Within rVV10, Pb2Si3C3Sn2 (R3m) is found to have a density of states N(E) averaged over approximately E_F ± 0.2 eV of 0.224 states/eV per atom.
Fe4N (Pm-3m) (under uniaxial strain of +1% in the [001] direction) was studied in GGA-PBEsol (remark: doubtful), where its density of states N(E) averaged over approximately E_F ± 0.2 eV equals 1.239 states/eV per atom.
Sn3GeSe8 (P2/m) was studied in LDA, where its mean atomic volume equals 23.7 Å³/atom.
Within BLYP, LiLaTi2O6 (I-42m) is found to have a calculated band gap of 1.99 eV.